First-principles data

Pm-3m YAg(111) on R-3m Ti5Al2C3(0001) was studied in r2SCAN+rVV10, where its work of separation equals 2.88 J m⁻², its shortest nearest-neighbor distance across the interface equals 2.80 Å and its contact potential V_c equals -1.48 eV.

La₂Si₂O₇(100) (P2₁/c) covered by CdSe(101̄0) (P6₃mc) was studied in r2SCAN+rVV10, where its work of separation equals 0.573 J m⁻², its shortest nearest-neighbor distance across the interface equals 2.27 Å and its interface dipole (ID) equals 2.48 eV.